cubic Y2O3 [Ia-3], Ni on Y's site, on the Y site with 6 O neighbours at a mean 2.28 Å, net spin 0 μB at charge +1 and 1 μB at charge 0 by HSE06 (remark: a lower electronic state was found; such barriers missed their lab check, and real ones can be far lower) → Marcus-theory energy barrier to electron capture, initial charge +1 1.84 eV
monoclinic hafnium oxide, complex of La on the Hf site and Nb on the Hf site, charge +1, spin 1/2, about C1 symmetry, nucleus: Nb with 7 O at 1.87 to 2.27 Å, part of the defect, 4.62 Å from the atom with the most spin by DD-PBE0 on HSE06 geometries (remark: not checked against measurements; the sign means little, as η is near 1) → CQ(⁹³Nb) 73.4 MHz
interstitial O near the HfO2/GaN(0001) interface, 1.0 Å into the amorphous HfO2 from interface 1, the Ga face, (0001), of GaN against HfO2, bonded to 2 Ga + 1 N at charge +2, bonded to 1 Ga + 2 Hf at charge -2, Fermi level at the VBM of GaN, against O2 molecules by HSE06 (remark: one site in one model; includes a wider rearrangement of the stack; the defect moves or rebonds away from this site; not converged with the cell's size; not checked against measurements) → E^f (q = -2) 2.57 eV
Si–N bond cleavage in Si(CH2SiH3)(OH)2-NHSiH3 (SiCN cluster model) by HF with HCl in aqueous solution, associative mechanism, 3 additional explicit waters, preformed etchant complex at 1 mol/L by ωB97M-V/SMD//B3LYP-D4 (remark: this method missed its lab check; the change with temperature is unreliable; ωB97M-V's Si-N barriers are far below those from measured etch rates) → largest free energy barrier at 80 °C measured from the reactants or any preceding minimum 32.6 kJ mol⁻¹, log10(k_Eyring/s⁻¹) per bond at 80 °C with 1 mol/L pre-associated etchant 8.0
wurtzite GaN [P63mc], As on N's site next to Fe on Ga's site, charge +1, spin 2, about C3v symmetry, nucleus: N with 1 Fe at 1.91 Å and 3 Ga at 1.95 to 1.98 Å, 1.91 Å from the atom with the most spin, mean of 3 alike by PBEsol on HSE06 geometries (remark: may be spin-contaminated) → ¹⁴N Fermi contact hyperfine constant 3.12 MHz, dipolar hyperfine coupling T of ¹⁴N (A∥ = A_iso + 2T) 0.75 MHz, integrated spin magnetization in the atom's Voronoi volume 0.169 electrons
bare (0001)-oriented ruthenium surface, P atom (bonded to 3 Cl, and to Ru of the surface) of intact adsorbed PCl3, adsorption density 0.99 nm⁻² by PBEsol ΔSCF on r2SCAN+rVV10 geometries (remark: its lab check passed, but had no case like this; at best metastable, as a reacted form is lower) → P 2p3/2 core-level binding energy relative to EF (calibrated against one experimental peak) 131.31 eV
a-InGaZnO (In:Ga:Zn = 5:1:6), In atom (bonded to 5 O; 2.88 Å from the defect) at interstitial H (charge -1; as a hydroxyl; nearest metals Zn at 2.3 Å, Zn at 2.6 Å, In at 2.7 Å, In at 2.9 Å and In at 2.9 Å) by r²SCAN (remark: such values missed their lab check, which had only other elements; a learned potential made the glass; it may ionize in a larger cell; metals trap two of the electrons, and in HSE06 such forms are almost never as stable as charge +1; includes a lasting rearrangement of the glass) → ¹¹⁵In NMR quadrupolar coupling parameter C_Q -119 MHz, quadrupolar asymmetry parameter ηQ 0.57
hydroxylated α-phase Al2O3(0001) at 15.3 bridging OH per nm², reaction O-H* + Pt(acac)2 → O-Pt(acac)* + Hacac (first ligand exchange), 1.37 nm² surface cell by HSE06-D3(BJ)//r2SCAN+rVV10 → computed E_LUMO − E_HOMO of the thin slab before the step (surface states counted) 5.60 eV, energy of the slab's highest occupied state with respect to vacuum prior to reaction -6.36 eV, lowest unoccupied energy level of the starting slab with respect to vacuum -0.76 eV, computed thin-slab band gap with surface states for the product surface after any gaseous product has desorbed 3.97 eV, slab HOMO energy vs. vacuum after reaction (any gas-phase product removed) -5.35 eV, vacuum-referenced LUMO level of the slab after the step and desorption of any gaseous product -1.37 eV
adsorbate-free GaP(110), neutral O atom on P's site, surface cell area 1.25 nm² by r2SCAN+rVV10 (remark: includes a rearrangement of the surface) → average oxygen–host bond length (oxygen in the third atomic layer) 1.98 angstrom, mean O–host nearest-neighbor distance in the fourth atomic layer 2.00 angstrom
β-gallium oxide, Gd on the Ga site, 1 × 10²⁰ charge-neutral defects per cm³ on octahedral gallium sites by HSE06 (partly with r2SCAN force constants) + T-matrix and Boltzmann transport (remark: the same calculation in r2SCAN missed its lab check) → mean phonon-defect scattering rate τ⁻¹ at 1.5 THz from the force-constant perturbation VK alone 2.0 ns⁻¹, mean phonon-defect scattering rate τ⁻¹ at 2 THz from the force-constant perturbation VK alone 12 ns⁻¹, mean phonon-defect scattering rate τ⁻¹ at 3 THz from the force-constant perturbation VK alone 70 ns⁻¹, mean phonon-defect scattering rate τ⁻¹ at 4 THz from the force-constant perturbation VK alone 75 ns⁻¹, mean phonon-defect scattering rate τ⁻¹ at 6 THz from the force-constant perturbation VK alone 52 ns⁻¹
rhodium aluminide (RhAl) [Pm-3m], vacancy-mediated migration of Mn, substitutional on the Rh site, paired with V_Rh by RPBE on r2SCAN geometries (remark: the same calculation in r2SCAN missed its lab check; an upper bound) → activation energy of diffusion at a fixed vacancy concentration 3.10 eV
CH3CNCH(CH2)CH2* → CH2CH(CH2)N* + CH3C* on Al-terminated NiAl(100) by optB88-vdW//rev-vdW-DF2 (remark: not checked against measurements) → reaction energy relative to isolated adsorbed species, without coadsorbate interactions -0.80 eV
gas-phase ion-pair formation e⁻ + Ni(CO)2(NCMe) → Ni(CO)2⁻ + MeCN⁺ + e⁻, NCMe: acetonitrile by r2SCAN-D4//ωB97X-D3(BJ) (remark: not checked against measurements; the double hybrid and the other functionals disagree) → Eth (thermochemical, 0 K) 12.19 eV
amorphous In-Ga oxide (In:Ga = 1:2), Ga atom (bonded to 4 O at 1.85 to 1.88 Å) (the lower in coupling of 2 such), defect-free, quenched sample 3 by r²SCAN (remark: such values missed their lab check; a learned potential made the glass) → ⁷¹Ga quadrupolar coupling constant C_Q -22.2 MHz, quadrupolar asymmetry parameter ηQ 0.51
clean Si(100)-p(2×2) buckled-dimer surface after addition of 16.9 F atoms per nm², recoil ejection of F from the surface, kick along the outward normal to the F atom, which has 1 F-Si bond to the surface and is outermost, 1.18 nm² cell at 0 K, one trajectory after a recoil of 4.419 eV, the departing fragment being the kicked atoms with any ligands that hung on them, less any that have broken away by r2SCAN molecular dynamics (remark: may be off, as the trajectory didn't conserve energy well) → rise of the departing fragment at 8.28 fs 0.53 angstrom, rise of the departing fragment at 18.48 fs 1.04 angstrom, rise of the departing fragment at 44.38 fs 1.56 angstrom, rise of the departing fragment at 58.98 fs 2.04 angstrom, rise of the departing fragment at 129.97 fs 2.54 angstrom, rise of the departing fragment at 168.86 fs 3.01 angstrom
ordered Hf0.5Zr0.5O2 [Pc], Co on the Hf site, polar orthorhombic phase, Hf and Zr in alternate (001) planes, charge -2, spin 3/2, about C1 symmetry, nucleus: O with 2 Zr at 1.98 to 2.08 Å and 1 Co at 2.13 Å, 2.13 Å from the atom with the most spin, mean of 2 alike by HSE06 → net p-electron spin within the atom's projector augmented-wave sphere 0.024 electrons